Simulation summary

hybrid DFT (HSE06) predicts that Rh on Si's site in 4H-SiC (P63mc) (4H polytype, charge 0, spin 1/2, on the hexagonal site of Si, about Cs symmetry, nucleus: Si with 4 C at 1.87 to 1.89 Å, 3.12 Å from the atom with the most spin, mean of 2 alike) (remark: the isotropic part lacks core polarization) has an isotropic ²⁹Si hyperfine coupling a of -20.8 MHz and an axial ²⁹Si hyperfine coupling b (A∥ = a + 2b) of -1.50 MHz.
hybrid DFT (HSE06) predicts that the In-C pair (In_Si–C_Si) in c-Si (charge 0, spin 1/2, about Cs symmetry, nucleus: Si with 4 Si at 2.36 Å, 3.78 Å from the atom with the most spin, mean of 2 alike, the higher in isotropic coupling's size of 2 such) (remark: the cell is far too small for this state; the isotropic part lacks core polarization) has an isotropic ²⁹Si hyperfine coupling a of -3.87 MHz and an axial ²⁹Si hyperfine coupling b (A∥ = a + 2b) of -3.84 MHz.